Hf2SrLi2N4 in R-3m | r²SCAN | energy of formation -1.5 eV per atom
Hf2AsN2 in P-3m1 | r²SCAN | energy of formation -1.5 eV per atom
Ni2HfGa in Fm-3m | revTPSS | energy of formation -0.6 eV per atom
K4IrGaSn9 in I4mm | r2SCAN+rVV10 | energy of formation -0.2 eV per atom